Calculated properties

## Hf2Ti4BiSb [P-1]
vdW-DF results
remark: doubtful: it includes the strain energy of another functional's geometry
E_mix (ref. HfTi2Sb and HfTi2Bi, both Cmcm): 4.815 meV atom⁻¹